{"formula": "Y3NiRh2", "sg": "No. 164", "xc": "DFT (r2SCAN)", "formation enthalpy [eV/atom]": -0.68}
{"formula": "KNa5(O2)3", "sg": "Amm2", "xc": "DFT (r2SCAN)", "formation enthalpy [eV/atom]": -1.17}
{"formula": "TlGaTe2", "sg": "No. 140", "xc": "DFT (r2SCAN)", "formation enthalpy [eV/atom]": -0.46}
{"formula": "BeRe2O8", "sg": "P-3m1", "xc": "vdW-DF3-opt2", "formation enthalpy [eV/atom]": -1.85}